Simulation summary

compound & space group & system & method & remark & result \\
\hline
MgZnHfSnO6 & R3 & - & PBEsol & - & average high-frequency dielectric constant 4.336; direction-averaged n(0) 2.082; double refraction (n_e − n_o) -0.042 \\
C1 Nb2 Te1 & Imm2 & (100) face, 4.8 Å film & PET-OMAD-S (machine-learned potential) & - & γ_surf 1.22 J/m² \\
ordered In₀.₈Ga₀.₂Bi & I-4m2 & (100) face, 7.2 Å film & r2SCAN & - & ionization potential (IP) 4.29 eV \\
niobium tin sulfide NbSnS₄ & P2/m & ultrathin sheet, 1 layer & LDA & - & vacuum work function 5.93 eV \\
Sb2 Te3 & R-3m & ultrathin sheet, 3 layers & LDA & - & EA 4.61 eV \\
Hf4TiS10 & P-1 & neutral H interstitial, 30-atom cell & PBE+D3(BJ) & doubtful & total spin magnetic moment of the cell 0.108 μB; largest atomic spin magnetic moment 0.030 μB \\
ordered Cs₀.₅Rb₀.₅H & R-3m & - & PBEsol & doubtful & orientationally averaged effective hole mass (harmonic average) 0.684 m_e \\
Ge1 O4 Ti1 & Cmmm & (010) face, 12.9 Å film & PBEsol & - & nearest-neighbor distance averaged over all atoms 1.864 angstrom; slab thickness between the outermost nuclei 12.36 angstrom; minimum interatomic distance 1.801 angstrom \\
La2 Na2 O1 Sb2 & Imm2 & (100) face, 9.4 Å film & PBE & - & γ_surf 0.52 J/m² \\
ordered In₀.₅Al₀.₅P & P3m1 & - & PET-OMat-S (machine-learned potential) & - & atomic volume 23.5 Å^3/atom \\
ordered Na₀.₆₂₅Li₀.₃₇₅F & I4/mmm & - & PBEsol & - & atomic volume 10.9 Å^3/atom \\
Pb2Ge2TeSe3 & Cm & - & LDA & - & atomic volume 26.5 Å^3/atom \\